Simulation summary

At the HSE level, PdCrO4 in Cmmm, no. 65 shows a high-frequency dielectric constant of 9.95, a refractive index of 3.15, a birefringence Δn of 0.254, a below-gap reflectance of 0.269 and an electronic part of the polarisability (α_el) of 10.7 Å³ per formula unit.

At the r²SCAN level, Ni4B3 in Pnma, no. 62 (300 K) shows a median mean free path of heat-carrying phonons of 34 nm, a κ-weighted median phonon speed of 3.5 km/s and a κ-weighted median phonon relaxation time of 8.9 ps.